HISS run on interstitial H near the interface of monoclinic HfO2(001) on amorphous SiO2, 0.9 Å into the amorphous SiO2 from interface 1, bonded to 1 O at charge +1, bonded to 1 Si at charge -1 (remark: one site in one model; the same calculation in HSE06 missed its lab check) finished: transition level above valence band of monoclinic HfO2 (+1/-1) = 5.02 eV